DFT results

Crystal & System & Method & Remark & log10 k$_{fwd}$ (k$_{fwd}$ in s⁻¹, adsorbed reactant) at 250 °C \\
\hline
clean Ru(0001) surface & reaction [C2H3O2]* + Hf(NEtMe)4 → NEtMe* + [C2H3O2]Hf(NEtMe)3* (Hf(NEtMe)4 = tetrakis(ethylmethylamido)hafnium) at a full inhibitor layer of acetic acid (bound by AcOH → C2H3O2* + ½ H2; 7.6 per nm²), less one molecule per cell,, A = 1.57 nm², P = 10 Pa & transition-state theory on optB88-vdW//r2SCAN+rVV10 & not checked against measurements; from a constrained structure, not a true saddle; with estimated vibrations & -19.0 \\
a-HfO$_{2}$ slab with 6.7 surface OH per nm² & reaction Hf(NMe2)4 → Hf(NMe2)3* + NMe2* (Hf(NMe2)4 = tetrakis(dimethylamido)hafnium), A = 1.19 nm², P = 10 Pa & transition-state theory on ωB97M-V//r2SCAN+rVV10 & r2SCAN+rVV10 missed its lab check on sticking probabilities; includes a rearrangement of the surface; one patch of a glass that a learned potential made; with estimated vibrations & 11.3 \\
a-SiO$_{2}$ slab with 4.1 surface OH per nm² & reaction O-H* + Hf(NMe2)4 → O-Hf(NMe2)3* + HNMe2 (Hf(NMe2)4 = tetrakis(dimethylamido)hafnium) at a full inhibitor layer of CF3COOH (bound by CF3COOH + OH* → C2O2F3* + H2O; 3.4 per nm²), A = 1.45 nm², P = 10 Pa & transition-state theory on ωB97M-V//r2SCAN+rVV10 & not checked against measurements; from a constrained structure, not a true saddle; one patch of a glass that a learned potential made; the slab has a lower form; with estimated vibrations & 7.3 \\
amorphous Si3N4 with 4.3 NH2 and 4.3 NH per nm² & reaction RuO4 → RuO4* (in which the surface's Si-N bond parts) at a full inhibitor layer of butanoic acid (bound by nPrCOOH + NH2* → C4H7O2* + NH3; 4.3 per nm²), 1.16 nm² cell, gas at 10 Pa & transition-state theory on optB88-vdW//r2SCAN+rVV10 & not checked against measurements; from a constrained structure, not a true saddle; its edge-sharing tetrahedra may be unusually reactive; its electronic state is in doubt; one patch of a glass that a learned potential made; the slab has a lower form; with estimated vibrations & -39.0 \\
hydroxylated ZrO$_{2}$($\bar{1}$11) in the monoclinic phase, with 4.5 bridging OH/nm² & reaction Hacac → acac* + H* (by O-H scission; Hacac = acetylacetone (enol)), A = 1.33 nm², P = 10 Pa & transition-state theory on ωB97M-V//r2SCAN+rVV10 & r2SCAN+rVV10 missed its lab check on sticking probabilities; a lower path may exist & 12.1 \\
bare W(110) & reaction Hf(NEtMe)4 → Hf(NEtMe)3* + NEtMe* (Hf(NEtMe)4 = tetrakis(ethylmethylamido)hafnium) at a full inhibitor layer of 3-hexyne (bound by hexyne → C6H9* + ½ H2; 3.4 per nm²), 1.48 nm² cell, gas at 10 Pa & transition-state theory on rev-vdW-DF2//r2SCAN+rVV10 & not checked against measurements; from a constrained structure, not a true saddle; with estimated vibrations & -45.2 \\
amorphous Al2O3 with 7.2 OH per nm² & reaction O-[C3H9Si]* + Ru(EtCp)2 → O-Ru(EtCp)* + [C3H9Si]EtCp (Ru(EtCp)2 = bis(ethylcyclopentadienyl)ruthenium) at a full inhibitor layer of (dimethylamino)trimethylsilane (bound by SiMe3(NMe2) + H* → SiC3H9* + C2H7N; 2.7 per nm²), less one molecule per cell,, 1.11 nm² cell, gas at 10 Pa & transition-state theory on optB88-vdW//r2SCAN+rVV10 & not checked against measurements; one patch of a glass that a learned potential made; the slab has a lower form; with estimated vibrations & -21.2 \\
clean Cu(111) surface & reaction [C6H5S]* + RuO4 → [C6H5S]ORuO3* at a full inhibitor layer of benzenethiol (bound by PhSH → C6H5S* + ½ H2; 5.4 per nm²), less one molecule per cell,, A = 1.48 nm², P = 10 Pa & transition-state theory on rev-vdW-DF2//r2SCAN+rVV10 & not checked against measurements; from a constrained structure, not a true saddle; the adsorbed precursor is ionized, so this holds only at about one per cell; the rate leaves out the wait in a deeper state, so may be far too fast; the top may be a constrained point on the way into the layer; with estimated vibrations & 2.6 \\